Calculated properties

RuO₂_ads on ruthenium (101̄1) by rev-vdW-DF2 (remark: this method missed its lab check) -> adsorption energy (negative values indicate binding) -6.25 eV, E_form (ref. Ru(s), H₂O(g), H₂(g)) -0.22 eV
butanal adsorbed on α-cristobalite SiO2(101) with 4.9 single silanols per nm², 0.61 intact molecules per nm² by r2SCAN+rVV10 (remark: this method missed its lab check; at best metastable, as a reacted form is lower in r2SCAN+rVV10) -> E_ads (negative for stable adsorption) -0.87 eV
GaMe3 adsorbed on hydroxylated rutile SnO2(110), with 4.7 terminal OH and 4.7 bridging OH per nm², 0.78 intact molecules per nm² by RPBE-D3//r2SCAN+rVV10 (remark: not checked against measurements; depends on the slab's thickness) -> E_ads (negative for stable adsorption) -0.62 eV
NO on the fully Si–OH terminated 4H-SiC(0001) surface, 1.02 intact molecules per nm² by ωB97M-V//r2SCAN+rVV10 (remark: not checked against measurements; an idealized termination) -> E_ads (negative for stable adsorption) -0.15 eV
WOI₃_ads on tungsten (110) by rev-vdW-DF2 (remark: this method missed its lab check; some starts fell apart, so it may be short-lived) -> adsorption energy (negative values indicate binding) -6.24 eV, reaction energy to form it from solid tungsten and gaseous HI, H₂O and H₂ -6.67 eV
HI(ads) on RhAl(110) with Al/Rh termination by r2SCAN+rVV10//rev-vdW-DF2 (remark: the same calculation in rev-vdW-DF2 missed its lab check; some starts fell apart, so it may be short-lived) -> adsorption energy (negative values indicate binding) -0.76 eV
PH3 adsorbed on Co(0001) by optB88-vdW//rev-vdW-DF2 (remark: the same calculation in rev-vdW-DF2 missed its lab check; some starts fell apart, so it may be short-lived) -> adsorption energy (negative values indicate binding) -1.31 eV
Hf(NEtMe)4 adsorbed on bare CoSi2(111), ending in a Si-Co-Si trilayer, 0.91 intact molecules per nm² by vdW-DF2 (remark: not checked against measurements) -> E_ads (negative for stable adsorption) -1.00 eV
InCl₃ adsorbed on the hydroxylated anatase TiO₂ (001) surface (4.7 terminal OH nm⁻²), 0.78 intact molecules per nm² by r2SCAN+rVV10 (remark: not checked against measurements; the real surface's reconstruction is left out; counts from the monomer, though the vapour can be largely dimers) -> E_ads (negative for stable adsorption) -1.74 eV
CH3CH2I adsorbed on Ir(111) precovered with 1.9 hfac per nm², 1.61 nm² cell, hfac: hexafluoroacetylacetonate by r2SCAN+rVV10//rev-vdW-DF2 (remark: the same calculation in rev-vdW-DF2 missed its lab check on clean surfaces) -> adsorption energy (negative values indicate binding) -1.59 eV
TiI₄ adsorbed on the Al-terminated (110) surface of γ-TiAl by optB88-vdW//rev-vdW-DF2 (remark: the same calculation in rev-vdW-DF2 missed its lab check; an adsorbed state has a lower form, perhaps behind a barrier) -> adsorption energy (negative values indicate binding) -1.12 eV, E_form (ref. Ti(s), HI(g), H₂(g)) -5.86 eV
Si₂Cl₆ on mono-Cl-terminated Si(100)-(2×1), both dimer atoms carrying one Cl each, 0.85 intact molecules per nm² by ωB97M-V//r2SCAN+rVV10 (remark: not checked against measurements) -> E_ads (negative for stable adsorption) -0.49 eV
atomic Cl adsorbed on Rh(111) precovered with 11.9 Zn per nm², 1.01 nm² cell by optB88-vdW//rev-vdW-DF2 (remark: the same calculation in rev-vdW-DF2 missed its lab check on clean surfaces; the surface itself rearranges; the layer rearranges into a higher form than its reference, and a lower one may exist) -> adsorption energy (negative values indicate binding) -3.67 eV, adsorption energy relative to that on the clean surface (positive = destabilized) -0.15 eV
Ni(CO)₄ on the Al/Ni-terminated (110) surface of NiAl at an initial CH₃ coverage of 3.2 nm⁻², lateral cell area: 0.94 nm² by rev-vdW-DF2 (remark: this method missed its lab check on clean surfaces; it may split as it lands) -> adsorption energy (negative values indicate binding) -1.85 eV
NH₃(ads) on Al₃Sc(111) with Al/Sc termination by r2SCAN+rVV10//rev-vdW-DF2 (remark: the same calculation in rev-vdW-DF2 missed its lab check) -> adsorption energy (negative values indicate binding) -1.11 eV
CH₂/RuAl(110), clean surface, 1.00 intact molecules per nm² by r2SCAN+rVV10 (remark: this method missed its lab check) -> E_ads (negative for stable adsorption) -4.38 eV
HfCp2Me2 adsorbed on β-Si3N4(0001) with 6.0 F and 6.0 NH per nm², coverage 0.67 per nm², intact by rev-vdW-DF2//r2SCAN+rVV10 (remark: not checked against measurements; at best metastable, as a reacted form is lower in r2SCAN+rVV10) -> E_ads (negative for stable adsorption) -0.48 eV
H₂O on an otherwise clean Nb(110) surface, 0.81 intact molecules per nm² by RPBE (remark: the same calculation in r2SCAN+rVV10 missed its lab check; at best metastable, as a reacted form is lower in r2SCAN+rVV10) -> E_ads (negative for stable adsorption) -0.27 eV
O3 adsorbed on fluorinated α-Al2O3(0001), with 15.3 bridging F per nm², coverage 0.73 per nm², intact by HSE06-D3//r2SCAN+rVV10 (remark: not checked against measurements) -> E_ads (negative for stable adsorption) -0.14 eV
C2H6 adsorbed on Al-terminated θ-CuAl2(001) by rev-vdW-DF2 (remark: this method missed its lab check) -> adsorption energy (negative values indicate binding) -0.20 eV, formation energy relative to CH₄(g) and H₂(g) 0.51 eV
Zr(NMe2)4 adsorbed on fluorinated monoclinic ZrO2(-111), with 18.0 F per nm², 0.75 intact molecules per nm² by r2SCAN+rVV10 (remark: not checked against measurements; the surface is metastable, as it has a lower form; a bond of the surface opens) -> E_ads (negative for stable adsorption) -2.75 eV
Ru(acac)3 adsorbed on hydroxylated monoclinic HfO2(-111), with 2.3 terminal OH and 2.3 bridging OH per nm², 0.57 intact molecules per nm² by HSE06-D3//r2SCAN+rVV10 (remark: not checked against measurements; partly dissociated, with a bond stretched by over 18%) -> E_ads (negative for stable adsorption) -2.50 eV
enol-Hacac adsorbed on clean GaAs(110), 0.74 intact molecules per nm² by r2SCAN+rVV10 (remark: this method missed its lab check) -> E_ads (negative for stable adsorption) -1.09 eV
adsorbed SiHCl₃ on the Si-terminated (011) facet of IrSi (axes chosen so that b < a < c) by RPBE//rev-vdW-DF2 (remark: the same calculation in rev-vdW-DF2 missed its lab check) -> adsorption energy (negative values indicate binding) 0.25 eV, formation energy relative to HCl(g), SiH₄(g) and H₂(g) -1.89 eV
O atom adsorbed on bare GaSb(110), 0.63 adsorbates per nm² by rev-vdW-DF2//r2SCAN+rVV10 (remark: the same calculation in r2SCAN+rVV10 missed its lab check) -> E_ads (negative for stable adsorption) -4.90 eV, E(adsorbate/surface) − E(surface) − ½E(O₂) -1.82 eV
SiMe3(NMe2) adsorbed on bare AlN(10-10), 1.08 intact molecules per nm² by ωB97M-V//r2SCAN+rVV10 (remark: not checked against measurements; at best metastable, as a reacted form is lower in r2SCAN+rVV10) -> E_ads (negative for stable adsorption) -2.06 eV
CH₄ adsorbed on C54-TiSi₂(111) with Si termination by RPBE//rev-vdW-DF2 (remark: the same calculation in rev-vdW-DF2 missed its lab check) -> adsorption energy (negative values indicate binding) 0.06 eV
Hf(NMe2)4 adsorbed on Ge(100)-(2×1), with one H on each dimer atom, 0.78 intact molecules per nm² by HSE06-D3//r2SCAN+rVV10 (remark: not checked against measurements) -> E_ads (negative for stable adsorption) -0.85 eV
HfF4 adsorbed on amorphous Si2N2O with 1.7 NH2, 3.4 OH and 3.4 NH per nm², coverage 0.85 per nm², intact by RPBE-D3//r2SCAN+rVV10 (remark: not checked against measurements; one small patch, and a learned potential made the glass; the surface is metastable, as it has a lower form) -> E_ads (negative for stable adsorption) -1.40 eV
SiH2(NEt2)2 adsorbed on Si0.5Ge0.5(100)-(2×1), with one H on each dimer atom, 0.41 intact molecules per nm² by r2SCAN+rVV10 (remark: not checked against measurements; one random arrangement of the alloy) -> E_ads (negative for stable adsorption) -0.60 eV
BHCl₂_ads on molybdenum (111) by r2SCAN+rVV10//rev-vdW-DF2 (remark: the same calculation in rev-vdW-DF2 missed its lab check) -> adsorption energy (negative values indicate binding) -2.79 eV, formation energy relative to HCl(g), BH₃(g) and H₂(g) -4.56 eV
acetic acid adsorbed on bare β-Ga2O3(010), coverage 0.73 per nm², intact by ωB97M-V//r2SCAN+rVV10 (remark: the surface is metastable, as it has a lower form; at best metastable, as a reacted form is lower in r2SCAN+rVV10; a bond of the surface opens) -> E_ads (negative for stable adsorption) -2.18 eV